bond scission in a free SiCl2(NH3) molecule to form SiCl2 and NH3 / CCSD(T)//ωB97X-D3(BJ) (remark: not checked against measurements) / bond dissociation energy at 0 K 0.83 eV
the gas-phase dissociation CdMe → Cd + CH3 / CCSD(T)//ωB97X-D3(BJ) (remark: not checked against measurements) / bond dissociation energy at 0 K 0.35 eV